Computed values

compound	method	remark	harmonic free energy of adsorption at 10 Pa (200 °C) [eV]	harmonic free energy of adsorption at 10 Pa (300 °C) [eV]	harmonic free energy of adsorption at 10 Pa (400 °C) [eV]
cyclo[C(CHCH3)CHCHCHCH] adsorbed on Mo(110)	r²SCAN+rVV10//rev-vdW-DF2	the same calculation in rev-vdW-DF2 missed its lab check on binding energies	-2.75	-2.45	-2.15